vdW-DF-C09 run on LaAu₅ in F-43m finished: lowest zone-center optical phonon frequency (negative if imaginary) = 28.60 cm^-1
PBEsol+DMFT run on D022 VAl₃ in I4/mmm, shear strain of +3.6% between the [100] and [001] directions finished: largest long-lived d-shell local moment in the paramagnetic state = 0.150 Bohr magnetons, maximum short-time (τ = 0) d-shell moment = 1.845 Bohr magnetons, quasiparticle mass enhancement = 1.255
DFT (PBEsol) run on Cr₂Pd₃Pt₃ in Fmmm, AFM, alternating (001) planes (remark: doubtful) finished: energy referenced to the state obtained from a ferromagnetic (FM) initial guess = 123.8 meV per Cr atom
MVS run on Pt₃Cd₇ in Im-3m finished: electronic density of states near the Fermi level (within about 0.4 eV) = 0.359 states/eV per atom
WC run on Sc₃P₂Bi in P6₃/mmc (remark: doubtful: it includes the strain energy of another functional's geometry) finished: formation enthalpy = -1.33 eV atom⁻¹
PET-OMat-S (machine-learned potential) run on WTaMoNi5 in Cm finished: lowest zone-center optical phonon frequency (negative if imaginary) = 70.64 cm^-1
DFT (r2SCAN) run on spinel CoNi₂O₄ in Fd-3m finished: volume = 9.6 A^3/atom
HSE06+D3 run on CF4 in C2/c, at 8 GPa (remark: without LO-TO splitting) finished: highest phonon wavenumber at q = 0 (without LO–TO splitting) = 1371 cm^-1
DFT (r2SCAN) run on Li₂UO₄ in Cmmm (remark: doubtful) finished: electron effective mass m* = 8.86 m_0
DFT (r2SCAN) run on LiLa₂FeO₆ in R-3, biaxially strained by -1% in the (11-20) plane (remark: not the ground state) finished: volume = 11.1 A^3/atom
MS-PBEl run on ZrCr2SiC4 in P3m1 finished: volume = 11.6 A^3/atom
DFT (PBEsol) run on Ag2LaRh in Cmcm finished: formation enthalpy = -0.29 eV atom⁻¹